{"formula": "radium cadmium antimonide (RaCd₂Sb₂)", "sg": "P3̄m1", "xc": "PBEsol", "softest optical mode frequency at q = 0 (negative if unstable) [1/cm]": 37.21}
{"formula": "IrPtTe6", "sg": "R-3", "xc": "PET-OMat-S (machine-learned potential)", "softest optical mode frequency at q = 0 (negative if unstable) [1/cm]": 63.84}
{"formula": "Ti6CSb2", "sg": "Fm-3m", "xc": "r²SCAN", "softest optical mode frequency at q = 0 (negative if unstable) [1/cm]": 102.4}
{"formula": "MgPb₂SSe₂", "sg": "Imm2", "xc": "PBEsol", "softest optical mode frequency at q = 0 (negative if unstable) [1/cm]": 39.97}
{"formula": "intermetallic Hf₃Ru₂Ir", "sg": "P4/mmm", "xc": "PET-OMat-S (machine-learned potential)", "softest optical mode frequency at q = 0 (negative if unstable) [1/cm]": 67.60}
{"formula": "BaMgO2", "sg": "Pnma", "xc": "rigid-ion Morse (force field)", "softest optical mode frequency at q = 0 (negative if unstable) [1/cm]": 76.84}
{"formula": "intermetallic Pd₂AuAgSn₄", "sg": "P3̄m1", "xc": "PBEsol", "softest optical mode frequency at q = 0 (negative if unstable) [1/cm]": 51.97}
{"formula": "intermetallic Pt₄NiCu₄", "sg": "I4/mmm", "xc": "PBEsol", "softest optical mode frequency at q = 0 (negative if unstable) [1/cm]": 77.22}
{"formula": "Sb₆S₄Te₅", "sg": "Cm", "xc": "PET-MAD-S 1.6+D3(BJ) (machine-learned potential)", "softest optical mode frequency at q = 0 (negative if unstable) [1/cm]": 33.94}
{"formula": "intermetallic HfTiCu", "sg": "I4mm", "xc": "PBEsol", "softest optical mode frequency at q = 0 (negative if unstable) [1/cm]": 139.5}
{"formula": "intermetallic TaRuCo₂", "sg": "I4/mmm", "xc": "r²SCAN", "softest optical mode frequency at q = 0 (negative if unstable) [1/cm]": 159.5}
{"formula": "sodium indium iodide (NaIn₂I₃)", "sg": "Immm", "xc": "PBEsol", "softest optical mode frequency at q = 0 (negative if unstable) [1/cm]": 18.07}
{"formula": "CuSn4", "sg": "P4/nbm", "xc": "LDA", "softest optical mode frequency at q = 0 (negative if unstable) [1/cm]": 18.20}
{"formula": "intermetallic Y₃Rh₂NiIn₃", "sg": "P6̄2m", "xc": "PBEsol", "softest optical mode frequency at q = 0 (negative if unstable) [1/cm]": 79.70}
{"formula": "Sc2S2Se", "sg": "Immm", "xc": "PBEsol", "softest optical mode frequency at q = 0 (negative if unstable) [1/cm]": 69.59}
{"formula": "SbPS₄", "sg": "C222₁", "xc": "LDA", "softest optical mode frequency at q = 0 (negative if unstable) [1/cm]": -32.95}